formula, symmetry, case, method, DOS within ~0.4 eV of EF [states/eV per atom]
TiMo3, Fm-3m, "Sc substituting for Ti, 1 in 8", r²SCAN+SOC, 0.823